Crystal & System & Method & Remark & Result \\
\hline
amorphous Ga-Zn oxide (Ga:Zn = 1:5) & Zn atom (bonded to 4 O at 1.92 to 2.26 Å), defect-free, quenched sample 6 & HSE06 on r2SCAN geometries & such values missed their lab check; a learned potential made the glass & C_Q (e²qQ/h) of ⁶⁷Zn 34.2 MHz \\
amorphous ternary oxide containing indium and zinc in a mole ratio of 1 to 3 & Zn atom (bonded to 4 O; 3.89 Å from the defect) at interstitial H (charge -1; as a hydroxyl; nearest metals Zn at 2.4 Å, Zn at 2.4 Å, Zn at 2.7 Å, Zn at 2.8 Å and Zn at 2.9 Å) & DFT-r2SCAN & such values missed their lab check; a learned potential made the glass; it may ionize in a larger cell; metals trap two of the electrons, and in HSE06 such forms are almost never as stable as charge +1; includes a lasting rearrangement of the glass & C_Q (e²qQ/h) of ⁶⁷Zn 22.9 MHz; EFG tensor asymmetry 0.77 \\
amorphous ternary oxide containing gallium and zinc in a mole ratio of 2 to 1 & Zn atom (bonded to 5 O; to 4 O without the defect; 2.69 Å from the defect) at an O vacancy holding one H (charge -1; as H on metal; the missing O was bonded to 3 Ga; nearest metals Ga at 1.5 Å, Ga at 2.0 Å, Zn at 2.7 Å, Ga at 2.8 Å and Zn at 3.4 Å) & DFT-r2SCAN & such values missed their lab check; a learned potential made the glass; metals trap two of the electrons & C_Q (e²qQ/h) of ⁶⁷Zn -10.2 MHz; EFG tensor asymmetry 0.31 \\
amorphous mixed oxide of indium, gallium and zinc in the atomic proportions 1:3:6 & Zn atom (bonded to 3 O; to 4 O without the defect; 2.74 Å from the defect) at an O vacancy holding two H (charge +2; as one H on metal and a hydroxyl; the missing O was bonded to 4 Zn; nearest metals Zn at 1.8 Å, Zn at 2.1 Å, Zn at 2.7 Å, Zn at 2.9 Å and Ga at 3.5 Å) & HSE06 on r2SCAN geometries & such values missed their lab check; a learned potential made the glass & C_Q (e²qQ/h) of ⁶⁷Zn 51.7 MHz \\